DFT results

1. BaGeB2S6 in P1: r2SCAN meta-GGA band gap pressure coefficient -9.2 meV/GPa, calculated derivative of the band gap with respect to ln V 0.44 eV, calculated direct band gap deformation potential ∂Eg,dir/∂ln V 0.29 eV, bulk modulus −V(∂P/∂V) 47.6 GPa
2. Ba2CaZn3F12 in R-3m, #166: r2SCAN meta-GGA band gap pressure coefficient 56.1 meV/GPa, calculated derivative of the band gap with respect to ln V -4.02 eV, calculated direct band gap deformation potential ∂Eg,dir/∂ln V -4.02 eV, bulk modulus −V(∂P/∂V) 71.7 GPa
3. ordered ZnSe0.5S0.5 in P3m1, #156: r2SCAN meta-GGA band gap pressure coefficient 55.2 meV/GPa, calculated derivative of the band gap with respect to ln V -3.90 eV, calculated direct band gap deformation potential ∂Eg,dir/∂ln V -3.90 eV, bulk modulus −V(∂P/∂V) 70.7 GPa
4. Cr3B7O13I in F-43c, #219: r2SCAN+U band gap pressure coefficient 11.5 meV/GPa, calculated derivative of the band gap with respect to ln V -1.91 eV, calculated direct band gap deformation potential ∂Eg,dir/∂ln V -2.07 eV, normalized volume derivative of the magnetic moment, (V/M)(dM/dV) 0.13, bulk modulus −V(∂P/∂V) 167 GPa